interstitial O near the SiO2/Si0.5Ge0.5(001) interface, with Si0.5Ge0.5 strained to match Si, 0.9 Å deep in Si0.5Ge0.5 (interface 2), coordination 1 Ge + 1 Si in charge state 0, 2 Si in charge state -2 | r²SCAN (remark: one site in one model; shallow levels aren't counted) | stable charge across the gap of Si0.5Ge0.5 0.00 e
a Si dangling bond (backed by one Ge, one O and one Si) with added SH near the interface of HfO2/SiO2 on Si0.5Ge0.5(001) strained to Si, 0.6 Å into the Si0.5Ge0.5 from interface 1, the upper (001) face of Si0.5Ge0.5 against SiO2 | HSE (remark: one site in one model; shallow levels aren't counted; a lower structure may be missing) | stable charge across the gap of Si0.5Ge0.5 0.00 e